First-principles data

orthorhombic In₂BiBr (Imm2), (001) in-plane biaxial strain of +1.5%; DFT (PBEsol); lattice parameter along the a axis: 4.090 Å; cell parameter along the b axis: 4.544 Å; cell parameter along the c axis: 13.14 Å; crystallographic density Dx: 7.053 g/cm^3; average distance from each atom to its closest neighbor: 2.960 Å; d_min(Br–first shell): 3.057 Å
monoclinic Sn₈S₃Se₃Te₂ (Pm), -1.5% [100] uniaxial strain; rev-vdW-DF2; lattice parameter along the a axis: 4.526 Å; cell parameter along the b axis: 4.217 Å; cell parameter along the c axis: 23.24 Å; crystallographic density Dx: 5.757 g/cm^3; average distance from each atom to its closest neighbor: 2.750 Å; d_min(Se–first shell): 2.755 Å
tetragonal ordered HgS₀.₅Te₀.₅ (P4̄m2); DFT (r2SCAN); lattice parameter along the a axis: 4.433 Å; cell parameter along the c axis: 6.224 Å; crystallographic density Dx: 7.613 g/cm^3; average distance from each atom to its closest neighbor: 2.663 Å; d_min(S–first shell): 2.614 Å; maximum distance from S to its first-shell neighbors: 2.614 Å
tetragonal silver gallate (I4̄2d); DFT (PBEsol); lattice parameter along the a axis: 5.056 Å; cell parameter along the c axis: 8.379 Å; crystallographic density Dx: 6.498 g/cm^3; average distance from each atom to its closest neighbor: 1.974 Å; shortest Ag nearest-neighbor distance: 2.345 Å
monoclinic Hf₅N₅O₂ (C2/m); DFT (PBE); lattice parameter along the a axis: 10.41 Å; cell parameter along the b axis: 3.069 Å; cell parameter along the c axis: 9.116 Å; crystallographic density Dx: 11.77 g/cm^3; average distance from each atom to its closest neighbor: 2.173 Å; interaxial angle β in the conventional cell: 105.5 degrees
trigonal In₉Ga₃Se₆TeS₅ (P31m); PBE+D3(BJ); lattice parameter along the a axis: 6.783 Å; cell parameter along the c axis: 16.65 Å; crystallographic density Dx: 5.017 g/cm^3; average distance from each atom to its closest neighbor: 2.567 Å; d_min(Te–first shell): 2.810 Å; maximum distance from Te to its first-shell neighbors: 2.810 Å
rhombohedral Ga₆AlP₇ (R3m), +1% [112̄0] uniaxial strain; DFT (PBE); lattice parameter along the a axis: 3.894 Å; cell parameter along the c axis: 66.62 Å; crystallographic density Dx: 3.746 g/cm^3; average distance from each atom to its closest neighbor: 2.383 Å; d_min(Al–first shell): 2.381 Å; maximum distance from Al to its first-shell neighbors: 2.388 Å
hexagonal ordered CuTe₀.₅Se₀.₅ (P6̄m2); DFT (PBEsol); lattice parameter along the a axis: 4.122 Å; cell parameter along the c axis: 17.87 Å; crystallographic density Dx: 6.322 g/cm^3; average distance from each atom to its closest neighbor: 2.439 Å